Simulation summary

When the reaction Ru(EtCp)(dmpd)* → Ru(EtCp)* + dmpd* on Ru(0001) precovered with 1.3 (EtCp) per nm² (1.59 nm² cell, dmpd: 2,4-dimethylpentadienyl) is calculated with harmonic transition-state theory on optB88-vdW//rev-vdW-DF2 (remark: the same calculation in rev-vdW-DF2 missed its lab check on clean surfaces' barriers; only an estimate, as no saddle converged; may be too fast, as any rise to the separated fragments isn't counted), the 200 °C forward rate constant, log10(k/s⁻¹) is -8.5, the 300 °C forward rate constant, log10(k/s⁻¹) is -4.5, the 400 °C forward rate constant, log10(k/s⁻¹) is -1.8 and the common logarithm of the reaction probability per surface collision from the gas phase at 300 °C, layer blocking not included is -11.0.

We ran r2SCAN on r2SCAN+rVV10 geometries on a free-standing (11-20) film of 6 cation layers cut from α (corundum, R-3c) Al2O3 (indexed on a 4.8 × 4.8 × 13.0 Å cell, with 4 HF taken up on each face per 36 Å² cell) (remark: not checked against measurements; some molecules are loosely bound and turn easily; sensitive to the arrangement of H) and found that its abs. face-to-face vacuum-level offset is 0.01 eV.

We ran PBEsol on rescaled r2SCAN geometries on a freestanding 0.8-nm-diameter nanowire oriented along the [110] direction of CuAl2 [I4/mcm, tetragonal] (30 atoms/cell, cell formula Al20Cu10, 300 K, I ∥ wire axis) (remark: not checked against measurements) and found that its G_ball is 4.44 G₀, its specific ballistic conductance G_b/A is 0.674 ×10¹⁵ S/m², its area-normalized ballistic conductance relative to bulk is 0.752 and its σ/σ_bulk (same constant τ) is 0.312.

When hexafluoroacetylacetone (enol) adsorbed on α-cristobalite SiO2(101) with 4.9 Si-CH3 per nm² (molecularly adsorbed at 0.61 per nm²) is calculated with r2SCAN+rVV10, the minimum non-bonding separation of adsorbate H from surface O is 2.41 Å.